r2SCAN+rVV10 predicts that Tl2SeO3 in P-3m1 has a ρ of 7.32 g cm⁻³ and a cohesive energy (E_coh) of 3.55 eV per atom.

r2SCAN+rVV10 gives AuHgTlTe2 in Pnma a ρ of 9.68 g cm⁻³, a decomposition energy (negative if stable) of 54 meV per atom and a cohesive energy (E_coh) of 2.53 eV per atom.

DFT-r2SCAN predicts that Sn2InRbSe6 in P1 has a ρ of 4.64 g cm⁻³ and a cohesive energy (E_coh) of 3.20 eV per atom. When Sn2InRbSe6 (trigonal) is measured, the density is 4.832 g/cm³ (single crystal, calculated from X-ray cell).

optB86b-vdW gives ordered AuI0.5Br0.5 in R3 a ρ of 7.37 g cm⁻³ and a decomposition energy (negative if stable) of 104 meV per atom.

DFT-r2SCAN gives Mg4S9 in P1 a ρ of 2.37 g cm⁻³, a decomposition energy (negative if stable) of 148 meV per atom and a cohesive energy (E_coh) of 3.46 eV per atom.

DFT-r2SCAN gives ScCoNi4 in F-43m a ρ of 7.64 g cm⁻³, a cohesive energy (E_coh) of 4.76 eV per atom and an electronic DOS g(E_F) of 0.755 per eV per atom.

DFT-r2SCAN gives RhNi in P-6m2 a ρ of 10.73 g cm⁻³, a cohesive energy (E_coh) of 5.00 eV per atom and an electronic DOS g(E_F) of 1.156 per eV per atom.

r2SCAN+rVV10 predicts that lanthanum oxyiodide in P4/nmm has a ρ of 5.94 g cm⁻³, a decomposition energy (negative if stable) of -183 meV per atom and a cohesive energy (E_coh) of 5.95 eV per atom.

r2SCAN+U gives Ti2Cu3F14 in P-1 a ρ of 2.98 g cm⁻³ and a decomposition energy (negative if stable) of 65 meV per atom.

DFT-r2SCAN predicts that WTa3C3 in P2/m (no spin) has a ρ of 15.07 g cm⁻³, a cohesive energy (E_coh) of 8.37 eV per atom and an electronic DOS g(E_F) of 0.275 per eV per atom.

r2SCAN+rVV10 gives manganese oxyhydroxide in Pmn2_1 a ρ of 4.40 g cm⁻³, a decomposition energy (negative if stable) of -24 meV per atom and a cohesive energy (E_coh) of 4.62 eV per atom. As measured, MnO(OH) (manganite, P21/c) has a density of 4.32 g/cm³ (average for natural mineral samples).

DFT-r2SCAN gives Li3Rh4O8 in R-3m a ρ of 6.08 g cm⁻³, a decomposition energy (negative if stable) of 47 meV per atom, a cohesive energy (E_coh) of 4.57 eV per atom and an electronic DOS g(E_F) of 0.53 per eV per atom.